HfTiZnIn [P4mm, no. 99] by PET-OMAD-S (machine-learned potential) → elastic constant C44 78.24 GPa, Poisson's ratio (Hill average) 0.303, longitudinal speed of sound in a polycrystal 4.282 km/s, transverse speed of sound in a polycrystal 2.277 km/s, elastic Debye temperature 289.6 K
SrMgAu2Si2 [P-3m1] by HSE → bulk modulus 78 GPa
hafnium(IV) nitride (Hf3N4) [R-3m, no. 166] by GGA-PBEsol → lowest optical phonon at the zone centre (negative if imaginary) 62.78 cm⁻¹, mean lattice thermal conductivity at 300 K 8.515 W/(m K), lattice thermal conductivity across the c axis at 300 K 9.475 W/(m K), mean lattice thermal conductivity at 300 K with a single isotope of each element 8.545 W/(m K)
Rb2TaSCl5 [I4mm, no. 107] by GGA-PBEsol → formation energy -1.65 eV per atom
Zn5SSe4 [R3m, no. 160] by r²SCAN → lowest optical phonon at the zone centre (negative if imaginary) 39.21 cm⁻¹, mean lattice thermal conductivity at 300 K 14.35 W/(m K), lattice thermal conductivity across the c axis at 300 K 15.35 W/(m K), mean lattice thermal conductivity at 300 K with a single isotope of each element 14.99 W/(m K)
Ba10CaLa [I4/mmm, no. 139] by WC (remark: doubtful: it includes the strain energy of another functional's geometry) → formation energy 0.07 eV per atom
CsBaF3 [R3c, no. 161] by LAK (remark: doubtful: it includes the strain energy of another functional's geometry) → formation energy -3.68 eV per atom
TaNb3AsBi3 [Pmm2, no. 25] by GGA-PBEsol (remark: without LO-TO splitting) → highest zone-center phonon 239 cm⁻¹
MgScZnSn [F-43m, no. 216] by AM05 → formation energy -0.25 eV per atom
Si4Ge3C [Cm, no. 8] by vdW-DF3-opt2 (remark: doubtful: it includes the strain energy of another functional's geometry) → energy of mixing from SiGe and SiC in the C2/m structure 144.8 meV/atom
Rb2Na2SeTe [P4mm, no. 99] by AM05 → calculated band gap 1.91 eV
BeZn2Se3 [P3m1, no. 156] by sX-LDA → calculated band gap 2.86 eV